Calculated properties

DFT (r2SCAN) gives Ir3MnNb2 (P2/m, No. 10) an electronic DOS in a window of about ±0.4 eV centered on the Fermi energy of 0.595 states/eV per atom, a spin polarization near the Fermi level of -32.01 % and a largest local magnetic moment (spin contribution) of 3.398 Bohr magnetons.
DFT (r2SCAN) gives Mo substituting for Sn in Cu3Sn (P63/mmc) (1 in 6) an electronic DOS in a window of about ±0.4 eV centered on the Fermi energy of 0.375 states/eV per atom.